## O3-cobalt(IV) oxide, 2D slab, 4 layers
r²SCAN+D3(BJ) results
net magnetic moment: 0.33 μB per atom

## Fe5Pt2Pd2Ni [P4mm], (110) surface, 7.5 Å film
HSE12 results
net magnetic moment: 1.89 μB per atom

## rock-salt neptunium monotelluride (110), 10.8 Å film
DFT-PBEsol results
net magnetic moment: 2.31 μB per atom

## Cs2K2OsO4 [C2/m], (010) surface, 9.6 Å film
HISS results
net magnetic moment: 0.22 μB per atom

## vanadium(IV) oxide(R), (110)-oriented surface, 12.8 Å film
r²SCAN+D3(BJ)-ATM results
net magnetic moment: 0.33 μB per atom

## monoclinic Mg$_3$CoF$_8$ [No. 12]
LDA+U results
net magnetic moment: 0.25 μB per atom

## HfMoWO₉ [P4mm]
HISS results
net magnetic moment: 0.17 μB per atom

## tetragonal Fe$_4$Pt$_5$ [No. 139]
DFT-PBEsol results
net magnetic moment: 1.41 μB per atom

## cubic MnRhTe (110) [No. 216], 4.3 Å film
WC results
net magnetic moment: 1.34 μB per atom

## monoclinic Fe$_2$Co$_3$Ga [No. 10]
DFT-PBEsol results
net magnetic moment: 1.59 μB per atom

## tetragonal Co$_3$Ga$_2$Al (110) [No. 123], 4.0 Å film
DFT-PBEsol results
net magnetic moment: 0.33 μB per atom

## tetragonal Mg$_2$TiAu$_3$ [No. 123]
DFT-HSE06 results
net magnetic moment: 0.22 μB per atom